First-principles data

- Hf4Te7Se, sheet: DFT-LDA (remark: doubtful: it includes the strain energy of another functional's geometry) heat of formation -0.78 eV atom⁻¹
- baddeleyite-type TiO2 in P2_1/c, monoclinic: MACE-MPA-0+D3(BJ) (machine-learned potential) heat of formation -3.18 eV atom⁻¹ [observed: TiO2 (rutile, P42/mnm): formation enthalpy -3.261 eV/atom (298 K)]
- 3R-MoS2 in R3m, sheet, 1 layer: r²SCAN (remark: doubtful: it includes the strain energy of another functional's geometry) heat of formation -0.99 eV atom⁻¹
- Zn4Te3Se in Amm2, orthorhombic: PET-OMAD-S (machine-learned potential) heat of formation -0.45 eV atom⁻¹
- Co3Ir in Pmm2, orthorhombic: GGA-PBE heat of formation 0.01 eV atom⁻¹
- zero-dimensional perovskite Cs4PbBr6 in R-3c: PET-OMat-S (machine-learned potential) heat of formation -1.72 eV atom⁻¹
- Ge2Sb4Se3Te5 in Cm, monoclinic, sheet, 1 layer: rev-vdW-DF2 heat of formation -0.10 eV atom⁻¹
- HfNb2Mo3N6 in P-62m, hexagonal: revPBE (remark: doubtful: it includes the strain energy of another functional's geometry) heat of formation -0.64 eV atom⁻¹
- LaAu3 in P6_3/mmc, hexagonal: vdW-DF-cx (remark: doubtful: it includes the strain energy of another functional's geometry) heat of formation -0.64 eV atom⁻¹
- Sr2HfTiO6 in I4/m, tetragonal: SCAN (remark: doubtful: it includes the strain energy of another functional's geometry) heat of formation -3.64 eV atom⁻¹
- Zr2CN in C2/m, monoclinic: PET-OMat-S (machine-learned potential) heat of formation -1.42 eV atom⁻¹
- Hf2ZrSe4Te2 in C2/m, monoclinic, sheet, 1 layer: PBE+D3(BJ) heat of formation -1.04 eV atom⁻¹
- Li2TaNbO6 in R-3: SevenNet-l3i5 (machine-learned potential) heat of formation -2.57 eV atom⁻¹
- SnSiGe4N8 in C2/m, monoclinic: PET-OMAD-S (machine-learned potential) heat of formation -0.22 eV atom⁻¹
- Ge2Sb2Se2Te3 in Cm, monoclinic: SevenNet-0 (machine-learned potential) heat of formation -0.15 eV atom⁻¹
- PtNi2Cu2Al5 in P3m1, trigonal: SevenNet-l3i5 (machine-learned potential) heat of formation -0.51 eV atom⁻¹
- ZrN in P6_3/mmc, hexagonal: GGA-PBE heat of formation -1.71 eV atom⁻¹ [observed: ZrN (Fm-3m): formation enthalpy -87 kcal/mol (298 K)]
- Zn3SSe2 in P3m1: GGA-PBE heat of formation -0.73 eV atom⁻¹
- CdHgSTe in P3m1, trigonal: GGA-PBEsol heat of formation -0.32 eV atom⁻¹
- In2NSb in R3m: PET-OMAD-S (machine-learned potential) heat of formation 0.28 eV atom⁻¹
- Na2CdPb in F-43m, cubic: DFT-LDA (remark: doubtful: it includes the strain energy of another functional's geometry) heat of formation -0.15 eV atom⁻¹
- W2VMoSi8 in P-1: GGA-PBEsol heat of formation -0.51 eV atom⁻¹
- WMo3SeTe7 in Pm, monoclinic, sheet, 1 layer: rev-vdW-DF2 (remark: doubtful: it includes the strain energy of another functional's geometry) heat of formation -0.11 eV atom⁻¹
- Ta4CuPt3Al8 in Immm, orthorhombic: GGA-PBE heat of formation -0.22 eV atom⁻¹